Simulation summary

Compound; Space group; Case; Functional; Average DOS within approximately ±0.2 eV of the Fermi level [states/eV per atom]; Spin polarisation near the Fermi level [%]; Highest spin moment of any atom [Bohr magnetons]
BCu4Ni2Ti2; No. 139; in the unit cell of Ti2Rh4Ni2B; r²SCAN; 0.879; 32.08; 1.017